DFT results

Calculations on F on As's site in zinc-blende InAs [F-43m] (charge +2, F relaxed off the site, no free-carrier scattering) with HSE06 (partly with r²SCAN force constants) + T-matrix and Boltzmann transport (remark: the same calculation in r2SCAN missed its lab check on dopants that give free carriers; the defect's scattering is probably a little low) yield a κ_ph (T = 300 K, n_def = 1 × 10¹⁷ cm⁻³) of 27.1 W/m-K, a lattice thermal conductivity κ_L (300 K, 1e18 defects/cm³) of 25.5 W/m-K, a phonon thermal conductivity at 300 K and a defect density of 1 × 10¹⁹ cm⁻³ of 18.8 W/m-K, a lattice thermal conductivity κ_L (300 K, 1e20 defects/cm³) of 9.16 W/m-K and a lattice part of the thermal conductivity at 300 K with 1 × 10²¹ defects per cm³ of 3.59 W/m-K.

With CCSD(T)//ωB97X-D3(BJ), we obtain for the gas-phase insertion MoCl4 + SiH2 → Mo(SiH2Cl)Cl3 (remark: the same calculation in ωB97M-V missed its lab check on transition metals' reaction enthalpies) a reaction enthalpy ΔH_r (298 K) of -240.8 kJ/mol.

Calculations on a Zn atom (bonded to 4 O; to 5 O without the defect; 2.47 Å from the defect) at an O vacancy holding one H (charge +1; as H on metal; the missing O was bonded to 2 Ga and 2 Zn; nearest metals Ga at 1.9 Å, Zn at 2.1 Å, Zn at 2.5 Å, Ga at 3.0 Å and Zn at 3.1 Å) in amorphous oxide with a metal composition of In:Ga:Zn = 1:3:6 with HSE06 on r²SCAN geometries (remark: such values missed their lab check; a learned potential made the glass) yield a ⁶⁷Zn quadrupolar coupling constant C_Q of 41.9 MHz.

Calculations on the gas-phase conversion of Al(CH3)2Cl to Al(CH3)ClI via protonolysis by HI with release of CH4 with PBE0-D3(BJ)//ωB97X-D3(BJ) yield a reaction enthalpy ΔH_r (298 K) of -145.8 kJ/mol.

With CCSD(T)//ωB97X-D3(BJ), we obtain for the gas-phase dissociative ionization e⁻ + InCl2(NSi2H6) → InCl(NSi2H6)⁺ + Cl + 2 e⁻ (remark: not checked against measurements) a reaction threshold energy from thermochemistry at 0 K of 11.19 eV.

With ωB97M-V/SMD//B3LYP-D4 with no outer waters, we obtain for Co(C3H6NO3)(H2O)4⁺ (aq) (octahedral, quartet, ligand bound by 1 amine N and 1 carboxyl O, protonated at alcohol O; ligand, in any protonation state: L-serinate) an intrinsic atomic orbital partial charge on cobalt of 1.41 e, an intrinsic atomic orbital charge on the L-serinate ligand of -0.67 e, an average IAO charge per water ligand of 0.07 e, a highest IAO charge on any H atom of 0.433 e and a Co spin population of 2.78.

With RPBE, we obtain for interstitial H at the metastable form of the coincidence interface of Al-terminated θ-CuAl2(001) with Ta-terminated WC-type TaN(0001) (1 solute per 1.08 nm², 3:15 surface unit cell match, twist angle 15°, TaN strain 0.1% and -3.7%) (remark: the same calculation in r2SCAN missed its lab check; an idealized interface, with no sites tried inside the TaN; the clean interface may be only metastable; the fracture surfaces are metastable; the conductor would break within itself first) a Rice-Wang change in work of separation per solute atom, solute on the CuAl2 fracture surface (negative if embrittling) of -0.26 eV.

Calculations on [AlF2(H2O)4]⁺(aq) + F⁻(aq) ⇌ [AlF3(H2O)3](aq) + H2O with r²SCAN-D4/SMD//B3LYP-D4 with no outer waters (remark: the same calculation in ωB97M-V/SMD missed its lab check; the method's mean absolute error on like measurements is 8.8 log units) yield a log₁₀ K_bind (25 °C) of 20.2.

With r²SCAN, we obtain for an O atom (neighbours Zn at 1.91 Å (which has 4 O), In at 2.05 Å (5 O), In at 2.07 Å (6 O), Zn at 2.44 Å (4 O); 2.58 Å from the defect) at an O vacancy holding two H (charge 0; as two H on metals; the missing O was bonded to 2 In, 1 Ga and 1 Zn; nearest metals Ga at 2.1 Å, In at 2.2 Å, Zn at 2.3 Å, In at 2.5 Å and Zn at 3.2 Å) in amorphous InGaZnO4 (remark: such values missed their lab check; a learned potential made the glass) a NQCC C_Q for ¹⁷O of 4.60 MHz and a quadrupole asymmetry parameter η of 0.60.

Calculations on the gas-phase reaction IrCp(CO)(PF3) → IrCp(PF3) + CO with a collision-limit estimate on ωB97M(2)//PBE0-D3(BJ) (remark: not checked against measurements) yield a log10 of the upper limit to the high-pressure-limit rate constant (s⁻¹) at 200 °C of -15.1, a log10 of the upper limit to the high-pressure-limit rate constant (s⁻¹) at 300 °C of -9.3 and a log10 of the upper limit to the high-pressure-limit rate constant (s⁻¹) at 400 °C of -5.1.

With ωB97X-D3(BJ), we obtain for gaseous AsH2(SH) (name: (sulfanyl)arsine) a zero-point vibrational energy of 0.699 eV, a harmonic wavenumber of the lowest-frequency vibration of 185 cm⁻¹ and a harmonic wavenumber of the highest-frequency mode of 2764 cm⁻¹.

With r²SCAN+rVV10, we obtain for a 5-atom Ag cluster on bare GaN(10-10) (lowest flat-lying form) a closest Ag···Ag contact within the cluster of 2.68 Å, a d_min to surface N of 2.24 Å, a Bader charge transfer from the cluster to the support (positive when the cluster loses electrons) of 0.40 e, a Hirshfeld-partitioned net spin moment on the supported cluster of 0.4 μ_B and an adhesion energy relative to the free cluster frozen in its supported geometry (positive = bound) of 5.38 eV.